{"formula": "Mo(110) (clean surface)", "case": "O atom (bonded to Mo, and to Mo of the surface) of intact adsorbed MoO2Cl2, coverage 0.89 per nm²", "xc": "r²SCAN+rVV10", "remark": "partly dissociated, with a bond stretched by over 18%; at best metastable, as a reacted form is lower", "O–Mo bond length [angstrom]": 1.93, "oxygen–molybdenum bond distance to the surface [angstrom]": 1.91, "height z (z = 0 at the top heavy atom of the adsorbate-free surface) [angstrom]": 2.2}
{"formula": "clean RuAl(110)", "case": "O atom (bonded to Mo, and to Al and 2 Ru of the surface) of intact adsorbed MoOCl4, coverage 1.00 per nm²", "xc": "r²SCAN+rVV10", "remark": "at best metastable, as a reacted form is lower", "O–Mo bond length [angstrom]": 1.90, "oxygen–aluminum bond distance to the surface [angstrom]": 1.89, "distance from O to the nearest surface Ru atom [angstrom]": 2.06, "largest O(adsorbate)–Ru(surface) bond distance [angstrom]": 2.41, "height z (z = 0 at the top heavy atom of the adsorbate-free surface) [angstrom]": 1.3}
{"formula": "dimer-reconstructed Si0.5Ge0.5(100) bearing OH on Si and H on Ge in all dimers, in an alternating left-right pattern along the row", "case": "O atom (in ClMoO2; bonded to Mo; accepting an H bond from O; one of 2 alike) of the adsorbed product of the step O-H* + MoO2Cl2 → O-MoO2Cl* + HCl, coverage 0.82 per nm²", "xc": "r²SCAN+rVV10", "remark": "one random arrangement of the alloy; the product may have lower forms", "O–Mo bond length [angstrom]": 1.70, "hydrogen-bond distance to the H of the donor O–H group [angstrom]": 2.07, "height z (z = 0 at the top heavy atom of the adsorbate-free surface) [angstrom]": 0.7}
{"formula": "hydroxylated monoclinic HfO2(-111) surface (2.3 terminal OH/nm², 2.3 bridging OH/nm²)", "case": "surface O atom (bonded to Mo of the adsorbate; accepting an H bond from O; 0.8 Å above the adsorbate-free surface's top heavy atom) beside the adsorbed product of the step O-H* + MoCl5 → O-MoCl4* + HCl, coverage 0.76 per nm²", "xc": "r²SCAN+rVV10", "remark": "the product may have lower forms", "O–Mo(ads) bond length [angstrom]": 1.68, "hydrogen-bond distance to the H of the donor O–H group [angstrom]": 1.71}